Computed values

compound; symmetry; case; functional; average Poisson strain [%]
PbTiSb2; R3m; -1.2% uniaxial strain along [0001]; PBE; 0.430